First-principles data

Formula & Symmetry & Case & Theory & Remark & Result \\
\hline
Ta adatom on freestanding 1H-MoS₂ (monolayer, ε = 4% biaxial tension) with one S vacancy on each side, nearest to each other & - & where it lands, in a periodic sheet of 79 atoms & HSE06+rVV10 on r2SCAN+rVV10 geometries & - & absolute HOMO level on the vacuum scale, atom side -5.91 eV; lowest unoccupied molecular orbital (LUMO) energy with respect to the vacuum on the atom's side of the sheet -4.78 eV \\
LaSi₂ & I4₁/amd, tetragonal & randomly distributed La_Si substitutional defects, 6.2 per 100 lattice sites, or 9% of the Si sites, atoms at rest, averaged over directions & LDA + Kubo-Greenwood on PBEsol geometries & from only two cells; the lattice partly rebuilt itself on relaxing; a cell changed shape, which a film might not allow & ρ_res 104 μΩ cm; concentration-normalised residual resistivity of the defects 17 μΩ cm per % of sites \\
breakup of surface-bound CH₂N into an adsorbed CH₂ fragment and one nitrogen adatom on the scandium/silicon-terminated (010) face of ScSi (c the shortest axis, b the longest) & - & - & r2SCAN+rVV10//rev-vdW-DF2 & not checked against measurements & ΔrE for separately adsorbed species 0.15 eV \\
the 180° domain wall on (010) in polar orthorhombic (Pca21) ZrO2 & - & with the tetragonal pattern reversed and the polar layers in register, which is locally Pbca, at +1% biaxial strain across the polar axis & HSE06 on r2SCAN+rVV10 geometries & not checked against measurements & domain wall formation energy per unit area 21.5 mJ/m² \\
substrate-free ZrO₂ film with a thickness of 6 cation layers, cut parallel to the (111) plane of the polar Pca21 crystal & - & polar axis c, with 1 × (OH⁻ added on the positive face and H⁺ added on the negative face), doped with 2 Al for Zr and 1 O vacancy per 46 Å² cell, dopants in the outermost cation layer at the polarization's negative face & PBEsol on r2SCAN+rVV10 geometries & not checked against measurements; includes a lasting rearrangement of the host; sensitive to the arrangement of H & ΔE_vac(doped) − ΔE_vac(undoped) with ΔE_vac taken as positive minus negative polar face -0.86 eV \\
amorphous InGaZnO_x (In/Ga/Zn molar ratio 1/1/2) & - & O atom (neighbours Ga at 1.88 Å (which has 4 O), Zn at 1.99 Å (4 O), Zn at 2.01 Å (4 O), Zn at 2.02 Å (4 O); 2.99 Å from the defect) at an O vacancy holding one H (charge +1; as H on metal; the missing O was bonded to 2 Ga and 1 Zn; nearest metals Ga at 1.8 Å, Zn at 2.2 Å, Ga at 2.9 Å, Zn at 3.1 Å and Zn at 3.2 Å) & LAK on r2SCAN geometries & such values missed their lab check; a learned potential made the glass; includes a lasting rearrangement of the glass & ¹⁷O NMR quadrupolar coupling parameter C_Q -2.89 MHz; EFG asymmetry parameter η 0.45 \\
Cu on In's site with added H near the interface of amorphous HfO2 on amorphous In2O3 & - & 3.2 Å into the amorphous In2O3 from interface 1 & TASK & one site in one model; one charge is only metastable; the glass itself may hold the carrier; includes a wider rearrangement of the stack; its depth differs with its charge; not checked against measurements & Et − Ev (+2/+1), a-In₂O₃ -0.34 eV \\
an O vacancy with added 2 Cl near the interface of SiO2 on Si(001) (model 2) & - & 0.8 Å into the Si from interface 1 & r2SCAN & one site in one model; a metastable level in HSE06; the passivant doesn't stay bonded at the defect; the same calculation in HSE06 missed its lab check & trap energy ET − EV for the -1/-2 transition, referenced to the Si valence band 0.56 eV \\
3-layer stack of WSi2N4 in AbBcBbA BcCaCcB CaAbAaC stacking & - & sites lettered from the bottom, anions in capitals & rev-vdW-DF2 & not checked against measurements; this method probably binds layers somewhat too strongly & interlayer binding energy per interface 23.54 meV Å⁻² \\
gas-phase reaction Zr(N(CH₃)₂)4 + BH₃ → ZrH(N(CH₃)₂)3 + BH₂N(CH₃)₂ & - & - & transition-state theory with Eckart tunneling on ωB97M-V//ωB97X-D3(BJ) & not checked against measurements; in ωB97M-V at 300 °C it's limited by collisions, so only an upper bound; a lower saddle may exist; overstated, as the saddle lies below the reactants; the pair may be trapped as a complex & log10 of the per-collision reaction probability at 100 °C in the high-pressure limit 0.0; log10 of the per-collision reaction probability at 200 °C in the high-pressure limit 0.0; log10 of the per-collision reaction probability at 300 °C in the high-pressure limit 0.0; log10 of the per-collision reaction probability at 400 °C in the high-pressure limit 0.0 \\
amorphous InGaZnO_x (In/Ga/Zn molar ratio 3/2/1) & - & O atom (neighbours Ga at 1.86 Å (which has 5 O), Ga at 1.90 Å (5 O), In at 2.27 Å (6 O)), defect-free, quenched sample 8, 1 eV broadening, energy scale calibrated to ZnO's measured peak & r2SCAN with a full core hole & such values missed their lab check; a learned potential made the glass & O K-edge absorption threshold (taken at a cross-section of 0.25 Mb) 531.78 eV; intensity-weighted mean energy of the O K-edge absorption (528–548 eV) 538.95 eV; 1st peak energy in O K-XANES (of 3 peaks) 533.8 eV; O K-edge XAS peak position (peak 2 of 3) 535.7 eV; O K-edge absorption peak energy (3rd of 3 peaks) 537.6 eV \\
the reaction Si2H6* → 2 SiH3* on Si-terminated Mo3Si(110) precovered with 3.7 N(CH3)2 per nm² & - & 1.35 nm² cell & harmonic transition-state theory on rev-vdW-DF2 & this method missed its lab check on clean surfaces' barriers; the layer rearranges into a higher form than its reference, and a lower one may exist; the search may have missed a lower arrangement of the layer & log10(k_rev/s⁻¹) at 300 °C, per site at unit coverages 11.5; log10(reaction probability per collision from the gas) at 300 °C, site blocking by the layer ignored 0.0 \\
1.56 at.% Be-substituted Ge (Fd-3m, impurity density 6.8×10²⁰ cm⁻³) & - & periodic array of neutral dopants, at the undoped r2SCAN lattice, no spin-orbit coupling, conduction band edge taken at L & r2SCAN & the same calculation in HSE06 missed its lab check & optical bandgap increase of the undoped host with as many holes in a homogeneous neutralizing background 0.915 eV; optical mass of the pristine host at the same hole density with compensating jellium 0.319 m₀; bare plasma energy of the undoped host with the same number of holes in jellium 2.43 eV \\
a-InGaO (In:Ga = 1:1) & - & O atom (of those within 4 Å) whose 1s level changes most at an O vacancy (charge +2) & r2SCAN with half a core hole & such values missed their lab check; a learned potential made the glass; some sites aren't minima in HSE06; some sites include a lasting rearrangement of the glass & mean O K-edge NEXAFS onset of the 3 sites having 3 In as bonded neighbours (threshold of 0.25 Mb, spectra broadened by 1 eV and calibrated to the experimental peak of ZnO) 531.01 eV; mean O K-edge absorption threshold energy over the 9 sites coordinated to 3 In and 1 Ga (defined at 0.25 Mb, 1 eV broadening, energy axis calibrated on the measured ZnO peak) 531.65 eV; mean O K-edge NEXAFS onset of the 3 sites having 4 In as bonded neighbours (threshold of 0.25 Mb, spectra broadened by 1 eV and calibrated to the experimental peak of ZnO) 531.45 eV; mean O K-edge absorption threshold energy over the 9 sites coordinated to 1 In and 2 Ga (defined at 0.25 Mb, 1 eV broadening, energy axis calibrated on the measured ZnO peak) 532.20 eV; O K-edge XAS centroid (528–548 eV, 1 eV broadening, calibrated to the measured ZnO peak, averaged over 38 sites) 538.70 eV; spectral centre of mass of the O K-edge absorption (528 to 548 eV, 1 eV smearing, calibrated using the measured peak of ZnO, minimum among 38 sites) 537.87 eV \\
4H-SiC & P63mc & vanadium (V, which isn't a vacancy) on Si's site, 4H polytype, charge -1, spin 1, on the quasi-cubic site of Si, about C3v symmetry, nucleus: Si with 4 C at 1.88 to 1.90 Å, 4.39 Å from the atom with the most spin, mean of 3 alike & DD-PBE0 on HSE06 geometries & the isotropic part lacks core polarization & ²⁹Si isotropic hf coupling (Axx + Ayy + Azz)/3 -0.89 MHz; ²⁹Si anisotropic hyperfine parameter b (with A∥ = a + 2b) -0.17 MHz \\
NiCp2 adsorbed on Ni/Si-terminated NiSi(111) precovered with 2.6 N(CH3)2 per nm² & - & 1.54 nm² cell & r2SCAN+rVV10//rev-vdW-DF2 & the same calculation in rev-vdW-DF2 missed its lab check on clean surfaces & adsorption energy E_ads (negative = bound) -0.95 eV; adsorption energy relative to that on the clean surface (positive = destabilized) 0.82 eV \\
H diffusion along the Σ13 (31-40)[0001] symmetric tilt grain boundary in hcp Ru & - & - & RPBE & the same calculation in r2SCAN missed its lab check & activation enthalpy of diffusion in the [0001] direction, including any defect formation enthalpy 0.20 eV; activation enthalpy of diffusion in the [57̄20] direction, including any defect formation enthalpy 0.72 eV; minimum activation energy over directions, referenced to bulk diffusion -0.30 eV; ΔQ + E_seg for the direction of lowest activation energy, with ΔQ = Qgb − Q_bulk -0.49 eV \\
corundum (Al₂O₃) & - & Zn–Ge defect pair (ZnAl–GeAl), charge +1, spin 1/2, about C1 symmetry, nucleus: Ge with 6 O at 1.81 to 1.96 Å, part of the defect, 3.22 Å from the atom with the most spin & HSE06 & the isotropic part lacks core polarization & isotropic component of the germanium-73 hyperfine tensor 1.19 MHz; anisotropic ⁷³Ge hyperfine coupling constant b (A∥ = a + 2b) -0.04 MHz \\
amorphous As2Se3 & - & reaction As-Se + HCl → As-Cl + H-Se of one molecule with one As-Se bond, at one 2.41 Å bond picked as typical, with the attacked As bonded to 3 Se, and the leaving Se to 2 As at an angle of 93° to the bond, with the molecule beside it, before it reacts & r2SCAN+rVV10 & a learned potential made the glass & distance between the attacked As and the leaving Se 2.45 Å; distance between the attacked As and the Cl of the molecule 2.94 Å; Cl(molecule)–H(transferred) distance 1.40 Å; r(leaving Se···transferred H) 2.00 Å \\
clean (110) surface of GaAs & - & C atom (bonded to H, 2 C and Co; one of 5 alike) of intact adsorbed CoCp(CO)2, coverage 0.74 per nm² & r2SCAN ΔSCF on r2SCAN+rVV10 geometries & not checked against measurements; less sure, as electrons probably drifted into a level that the hole pulls down & core-level C 1s binding-energy shift (relative to C bonded to H, 2 C and Co in gaseous CoCp(CO)2) -0.29 eV; final-state (screening) part of the C 1s shift (relative to C bonded to H, 2 C and Co in gaseous CoCp(CO)2) -1.56 eV \\
gas-phase dissociative electron attachment e⁻ + BMe2(hfac) → BMe(hfac) + CH3⁻ & - & hfac: hexafluoroacetylacetonato & B2GP-PLYP-D3(BJ)//ωB97X-D3(BJ) & not checked against measurements & thermochemical threshold at 0 K 1.73 eV \\
hydroxylated bixbyite In2O3(111), with 3.4 bridging OH per nm² & - & C atom (in CH4InO; bonded to 3 H and In) of the adsorbed product of the step O-InMe2* + H2O → O-InMe(OH)* + CH4 (earlier: InMe3 binds at O-H and loses Me as CH4), coverage 0.56 per nm² & HSE06 ΔSCF on r2SCAN+rVV10 geometries & its lab check passed, but had no case like this; the product may have lower forms & binding energy Eb of the carbon 1s level with respect to the vacuum level of the surface without adsorbates (calibrated to one measured line) 288.78 eV \\
Pt(CH3)3Cp adsorbed on Si-terminated PtSi(011) (axes b < a < c) precovered with 15.8 Si per nm² & - & 1.58 nm² cell & rev-vdW-DF2 & this method missed its lab check on clean surfaces; the search may have missed a lower arrangement of the layer; it binds differently on the clean surface & adsorption energy relative to that on the clean surface (positive = destabilized) 0.20 eV \\
quartz-type GeO₂ & - & P–N defect pair (PGe–NO), charge 0, C1 symmetry & PBEsol at r2SCAN's lattice & - & P-N bond distance at the defect site 1.552 Å \\
ZnEt2 adsorbed on bare anatase TiO2(001) & - & coverage 0.78 per nm², intact & r2SCAN+rVV10 & the real surface's reconstruction is left out; the surface is metastable, as it has a lower form; at best metastable, as a reacted form is lower in r2SCAN+rVV10; a bond of the surface opens & distortion energy of the surface on adsorption 0.90 eV; distortion energy of the adsorbate, E_dist,ads 1.47 eV; interaction energy of the deformed adsorbate and surface -4.01 eV; nonlocal dispersion contribution to the adsorption energy -0.44 eV \\
zinc-blende InP & F-43m & interstitial Na, charge +1, no free-carrier scattering, 1e20 defects/cm³, 300 K, relaxation-time approximation & PBEsol (partly with r2SCAN force constants) + T-matrix and Boltzmann transport & the same calculation in r2SCAN missed its lab check on dopants that give free carriers; the defect's scattering is probably a little low & ν at 50% cumulative κL 1.2 THz; phonon mean free path at 50% cumulative thermal conductivity 620 nm \\
OH-terminated α-cristobalite SiO₂(101) with 4.9 single Si-OH groups per nm² & - & band of the Si-O stretch of OH bonded to Si (mixed with the bend of OH bonded to Si; motion of the slab's own bonds; one mode per cell) at the reacting site before the step Hf-O-H* + Ti(OMe)4 → Hf-O-Ti(OMe)3* + MeOH (earlier: HfCl4 binds at O-H and loses Cl as HCl, then H2O replaces the grafted group's Cl with OH, releasing HCl (three times)), 1.6 nm² cell & rev-vdW-DF2 & not checked against measurements & IR intensity per cell with the field normal to the surface 55 km/mol \\
bond cleavage in HCOOH* yielding COOH* and H* on the (211) facet of Rh after preadsorption of 1.7 C5H4Et per nm² & - & 1.78 nm² cell & r2SCAN+rVV10//rev-vdW-DF2 & the same calculation in rev-vdW-DF2 missed its lab check on clean surfaces' barriers; the slab's lower magnetic state isn't used & forward activation barrier from the adsorbed reactant 0.09 eV; reverse activation barrier from the separately adsorbed products 0.86 eV \\
ZrSSe (Se-Zr-S from the bottom) on PtSe₂ bilayer in AbC AbC stacking & - & sites lettered from the bottom, anions in capitals, strained to a common lattice & r2SCAN+rVV10 & not checked against measurements & spacing of the atomic planes bounding the van der Waals gap 3.007 Å; potential step (top vacuum minus bottom vacuum) 36.9 mV; interlayer shear phonon frequency with the layers treated as rigid 18.9 cm⁻¹; wavenumber of the rigid-layer breathing mode 29.3 cm⁻¹; net number of electrons transferred per unit area from the lower layer to the upper layer -0.46 ×10¹² cm⁻² \\
CdTe:Na (F-43m, N_Na = 9.0×10²⁰ cm⁻³, 6.25% of Cd sites) & - & periodic array of neutral dopants, at the undoped r2SCAN+rVV10 lattice, no spin-orbit coupling & TASK on r2SCAN geometries & the same calculation in HSE06 missed its lab check & theoretical Eg(charged) − Eg(neutral) for the undoped host with as many holes in jellium 0.033 eV; optical bandgap increase of the undoped host with as many holes in a homogeneous neutralizing background 0.393 eV; optical mass of the pristine host at the same hole density with compensating jellium 0.646 m₀; bare plasma energy of the undoped host with the same number of holes in jellium 1.39 eV \\
SiH₂ClCH₃ + AlH₃ → SiH₃Cl + AlH₂(CH₃) (gas-phase ligand exchange) & - & - & transition-state theory with Eckart tunneling on ωB97M-V//ωB97X-D3(BJ) & not checked against measurements & log10 of the per-collision reaction probability at 100 °C in the high-pressure limit -16.5; log10 of the per-collision reaction probability at 200 °C in the high-pressure limit -14.0; log10 of the per-collision reaction probability at 300 °C in the high-pressure limit -12.4; log10 of the per-collision reaction probability at 400 °C in the high-pressure limit -11.2 \\
an N dangling bond (backed by two Si) with Se in place of the N near the interface of Si4O5N2 on Si(001) & - & 3.7 Å into the amorphous Si4O5N2 from interface 2 & r2SCAN & one site in one model; not checked against measurements & passivation reaction energy (negative if exothermic) exchanging atoms with trigonal Se and N2 molecules (Fermi level at mid-gap of Si) -0.49 eV \\